At the HSE06//r²SCAN+rVV10 level, hydroxylated α-cristobalite SiO2(101) (4.9 single silanols/nm²) after adsorption of 4.9 HCl/nm² (simulation cell with a 1.63 nm² cross-section parallel to the surface) shows a shift of the vacuum level from the unmodified surface (against the potential deep in the slab) of 1.02 eV.
At the scalar-relativistic r²SCAN level, the isolated neutral Na–Sn diatomic system (lowest-energy state found, separate α and β spatial orbitals) shows an expectation value of S² (1.2 Å apart) of 3.75, an expectation value of S² (1.3 Å apart) of 3.75, an expectation value of S² (1.4 Å apart) of 3.75, an expectation value of S² (1.5 Å apart) of 3.75, an expectation value of S² (1.6 Å apart) of 3.75 and an expectation value of S² (1.8 Å apart) of 3.75.
At the HSE06 level, an N vacancy near the interface of Si3N4 on the polar faces of GaN (1.4 Å into the GaN from interface 1, the Ga face, (0001), of GaN against Si3N4, at a site bonded to 4 Ga) (remark: one site in one model; this method missed its lab check) shows an effective correlation energy U (charge +2) of -0.17 eV, an effective correlation energy U (charge +1) of 2.66 eV and an effective correlation energy U (charge 0) of 0.18 eV.
At the detailed balance with unit sticking on r²SCAN+rVV10//rev-vdW-DF2 level, Al(C2H5)3 adsorbed on the Al/Ni-terminated NiAl(110) surface (remark: the same calculation in rev-vdW-DF2 missed its lab check on binding energies) shows a log10 of the desorption rate constant in s⁻¹ (200 °C) of 4.5, a log10 of the desorption rate constant in s⁻¹ (300 °C) of 6.9 and a log10 of the desorption rate constant in s⁻¹ (400 °C) of 8.6.